AlGaNAs (Pmm2)
functional: rSCAN
average DOS within approximately ±0.2 eV of the Fermi level: 0.088 states/eV per atom

Nb₂Ta₂HfSi₅ (R3m)
functional: rVV10
average DOS within approximately ±0.2 eV of the Fermi level: 0.512 states/eV per atom

V2GaN (P63/mmc), -1% uniaxial strain along [0001]
functional: PBEsol
average DOS within approximately ±0.2 eV of the Fermi level: 0.761 states/eV per atom
elastic strain energy: 0.643 meV atom⁻¹
uniaxial stress σ (positive in tension): -2.160 GPa

CuNiCo (P3m1)
functional: PBEsol
average DOS within approximately ±0.2 eV of the Fermi level: 1.111 states/eV per atom
average Fermi velocity: 2.929 10⁵ m/s
spin polarisation near the Fermi level: -68.13 %
largest local spin magnetic moment μ_spin: 1.673 Bohr magnetons

TiCrN₂ (P4/mmm), -3% uniaxial strain along [001]
functional: r2SCAN
average DOS within approximately ±0.2 eV of the Fermi level: 0.298 states/eV per atom
average Fermi velocity: 6.098 10⁵ m/s
spin polarisation near the Fermi level: -16.94 %
largest local spin magnetic moment μ_spin: 2.613 Bohr magnetons

Cr3Fe3Sn2 (P-6m2)
functional: vdW-DF-C09
average DOS within approximately ±0.2 eV of the Fermi level: 0.742 states/eV per atom
spin polarisation near the Fermi level: 16.06 %
largest local spin magnetic moment μ_spin: 2.154 Bohr magnetons

Ni₂PtIrSi₄ (Pm)
functional: PBE
average DOS within approximately ±0.2 eV of the Fermi level: 0.240 states/eV per atom

TaHf₂S₃Se₃ (P3m1), -3.6% biaxial strain in the (0001) plane, other dimensions held
functional: PBE+D3(BJ)
average DOS within approximately ±0.2 eV of the Fermi level: 0.309 states/eV per atom
elastic strain energy: 31.33 meV atom⁻¹
half-trace of the in-plane stress tensor (compression negative): -6.472 GPa

In₃NAs₂ (P3m1)
functional: PBEsol
average DOS within approximately ±0.2 eV of the Fermi level: 0.132 states/eV per atom

Pb2CGe (R3m)
functional: rSCAN
average DOS within approximately ±0.2 eV of the Fermi level: 0.254 states/eV per atom
average Fermi velocity: 5.674 10⁵ m/s

bcc iron, started as Fmmm
functional: PBE
average DOS within approximately ±0.2 eV of the Fermi level: 0.968 states/eV per atom
average Fermi velocity: 3.996 10⁵ m/s
spin polarisation near the Fermi level: 45.98 %
arithmetic mean of the Voigt and Reuss shear moduli: 83.55 GPa
Young's modulus (Voigt–Reuss–Hill average): 219.6 GPa
single-crystal elastic constant C11: 287.0 GPa
observed: shear modulus 82 GPa (α bcc), Young's modulus 211.4 GPa (293 K, soft iron), C11 237 GPa (α, single crystal)

GaCd₃N (Pm3̄m)
functional: PBEsol
average DOS within approximately ±0.2 eV of the Fermi level: 0.577 states/eV per atom
arithmetic mean of the Voigt and Reuss shear moduli: 14.30 GPa
Young's modulus (Voigt–Reuss–Hill average): 40.32 GPa
single-crystal elastic constant C11: 94.03 GPa
single-crystal elastic constant C12: 64.49 GPa
single-crystal elastic constant C44: 14.00 GPa

Pb₂Zn₃Ag₃ (Pmm2), on the lattice of Ag3Zn3Sn2
functional: r2SCAN+SOC
average DOS within approximately ±0.2 eV of the Fermi level: 0.287 states/eV per atom

K2RuCl3Br3 (R3m)
functional: PBE
average DOS within approximately ±0.2 eV of the Fermi level: 0.647 states/eV per atom
spin polarisation near the Fermi level: -99.99 %
largest local spin magnetic moment μ_spin: 1.423 Bohr magnetons

IrTiGe₂ (Pmn2₁)
functional: PBEsol
average DOS within approximately ±0.2 eV of the Fermi level: 0.606 states/eV per atom

MoTiS₄ (P2/m), on the lattice of WMoS4
functional: GFN1-xTB (tight binding)
average DOS within approximately ±0.2 eV of the Fermi level: 0.952 states/eV per atom

VFeSr₂O₆ (P4/mmm)
functional: PBEsol
average DOS within approximately ±0.2 eV of the Fermi level: 0.262 states/eV per atom
spin polarisation near the Fermi level: -32.77 %
largest local spin magnetic moment μ_spin: 2.630 Bohr magnetons

VMoS₃Te, freestanding sheet
functional: PBEsol
average DOS within approximately ±0.2 eV of the Fermi level: 0.680 states/eV per atom

niobium dioxide (I4₁/amd), +1% uniaxial strain along [110]
functional: rev-vdW-DF2
average DOS within approximately ±0.2 eV of the Fermi level: 0.252 states/eV per atom

niobium diselenide, freestanding sheet
functional: PBE
average DOS within approximately ±0.2 eV of the Fermi level: 0.700 states/eV per atom

CrNiTe2 (P-3m1), -1.5% uniaxial strain along [11-20]
functional: PBE
average DOS within approximately ±0.2 eV of the Fermi level: 0.616 states/eV per atom
average Fermi velocity: 3.949 10⁵ m/s
spin polarisation near the Fermi level: 36.64 %
largest local spin magnetic moment μ_spin: 2.639 Bohr magnetons
elastic strain energy: 0.782 meV atom⁻¹
uniaxial stress σ (positive in tension): -0.989 GPa

MnInSrO₄ (I4mm)
functional: PBEsol
remark: not the ground state
average DOS within approximately ±0.2 eV of the Fermi level: 0.306 states/eV per atom
spin polarisation near the Fermi level: -30.02 %
largest local spin magnetic moment μ_spin: 3.027 Bohr magnetons

CuPt-type GaSb₀.₅As₀.₅
functional: PBE
average DOS within approximately ±0.2 eV of the Fermi level: 0.032 states/eV per atom

TiMoS2Te2 (P-6m2), +1.5% biaxial strain in the (0001) plane, other dimensions held
functional: LDA
average DOS within approximately ±0.2 eV of the Fermi level: 0.637 states/eV per atom
largest local spin magnetic moment μ_spin: 0.000 Bohr magnetons
spin polarisation near the Fermi level: 17.19 %

tetragonal cesium superoxide (I4/mmm), -2% biaxial strain in the (001) plane
functional: SCAN
average DOS within approximately ±0.2 eV of the Fermi level: 2.269 states/eV per atom
average Fermi velocity: 0.970 10⁵ m/s
elastic strain energy: 4.614 meV atom⁻¹
half-trace of the in-plane stress tensor (compression negative): -1.437 GPa

ordered W₀.₅Mo₀.₅N (P3̄m1), -1.5% uniaxial strain along [0001]
functional: PW91
average DOS within approximately ±0.2 eV of the Fermi level: 0.438 states/eV per atom
average Fermi velocity: 7.310 10⁵ m/s

rhodium metal, at 12 GPa
functional: r2SCAN
average DOS within approximately ±0.2 eV of the Fermi level: 1.129 states/eV per atom
average Fermi velocity: 6.887 10⁵ m/s

SnCuLa (P6₃/mmc)
functional: rSCAN
remark: doubtful
average DOS within approximately ±0.2 eV of the Fermi level: 0.209 states/eV per atom

NiRuSi₄ (R3̄m), at 2.5 GPa
functional: PBEsol
average DOS within approximately ±0.2 eV of the Fermi level: 0.341 states/eV per atom

NiCoMnGe (F4̄3m)
functional: LDA
average DOS within approximately ±0.2 eV of the Fermi level: 0.965 states/eV per atom
average Fermi velocity: 2.814 10⁵ m/s
spin polarisation near the Fermi level: -41.42 %
largest local spin magnetic moment μ_spin: 3.053 Bohr magnetons

cubic Laves phase Zn₂Zr
functional: PBE
average DOS within approximately ±0.2 eV of the Fermi level: 1.279 states/eV per atom

InGaSb2 (R-3m)
functional: revPBE+D3(BJ)
average DOS within approximately ±0.2 eV of the Fermi level: 0.568 states/eV per atom
average Fermi velocity: 9.015 10⁵ m/s